Calculated properties

[r2SCAN+rVV10] P63/mmc C(0001) on R3c BaB2O4(11-20): smallest cross-interface atomic separation = 2.79 Å, dipole-induced potential shift at the interface = -0.111 eV
[HSE06 with r2SCAN's spin-orbit shift] GeI2 on GeS: calculated bandgap of GeS = 2.38 eV, calculated bandgap of GeI2 = 2.66 eV
[r2SCAN+rVV10] Fm-3m Cu(111) on P4/mmm NbRu(110): separation work = 3.86 J/m², smallest cross-interface atomic separation = 2.53 Å, contact potential = 0.455 eV
[r2SCAN+rVV10 with HSE06 band edges] cubic MgAl2O4(100) deposited on cubic SrTiO3(110), lattice match 3: valence-band edge of MgAl2O4 above that of SrTiO3 = -0.949 eV, conduction-band edge of MgAl2O4 above that of SrTiO3 = 2.99 eV